DFT results

- MgPd5Al6 (Cmmm): r²SCAN distance between the nearest palladium and aluminum atoms 2.58 Å, distance between the nearest magnesium and aluminum atoms 2.74 Å
- CuBa₂GeSi₂ (Fmmm): r²SCAN abs(CQ) for Ge 26.7 MHz, highest-frequency Ge NQR line 4.44 MHz, principal component of the electric field gradient at the silicon site 2.43 ×10²¹ V/m², (Vxx − Vyy)/Vzz at the Si site 0.31
- titanium(II) telluride (P6̄m2): r²SCAN density of states at the Fermi level with spin-orbit coupling 0.25 per eV per atom
- TiPt5Si (P4/mmm): r²SCAN optical dielectric constant (real part, 633 nm) 16, Im(ε) at 633 nm 32
- Ir₂NiFe (I4̄m2): r²SCAN absorptive part of the interband relative permittivity at 0.5 eV 110, absorptive part of the interband relative permittivity at 0.75 eV 71, absorptive part of the interband relative permittivity at 1 eV 56, absorptive part of the interband relative permittivity at 1.25 eV 52, absorptive part of the interband relative permittivity at 1.5 eV 46, absorptive part of the interband relative permittivity at 2 eV 46
- Pb₂Tl₂Se₃ (C2/m): r2SCAN+rVV10 average volume of thallium atoms by Bader partitioning 31.6 Å^3, average volume of lead atoms by Bader partitioning 27.7 Å^3, average volume of selenium atoms by Bader partitioning 31.3 Å^3
- La4NiSn2 (P21/m): r²SCAN DOS at EF 0.60 per eV per atom
- MnNa₃H₇ (Fmm2): r²SCAN enthalpy of formation -0.18 eV per atom
- AgCuZr₄ (P4/mmm): r²SCAN Zr 4d projected DOS at the Fermi level (states/eV per Zr atom) 0.58, Cu 3d projected DOS at the Fermi level (states/eV per Cu atom) 0.10, Ag 4d projected DOS at the Fermi level (states/eV per Ag atom) 0.031
- AgPd₆Mn (P4/mmm): r²SCAN average Bader charge of Mn 0.99 e, average Bader charge of Pd -0.19 e, average Bader charge of Ag 0.15 e
- V₄Nb₂C₃P₃ (C2/c): r²SCAN barycentre of the filled part of the P 3p band referenced to the Fermi energy -4.38 eV
- Au₃Cu₂Pt₂ (P1̄): r²SCAN enthalpy of formation -0.03 eV per atom